Pd$_{\mathrm{i}}$ in InAl$_3$P$_4$ (space group P$\bar{4}$3m) (ordered alloy) was studied in HSE06, where its distance from the Pd atom to its nearest neighbour, P (charge +1) equals 2.38 Å and its distance from the Pd atom to its nearest neighbour, P (charge 0) equals 2.52 Å.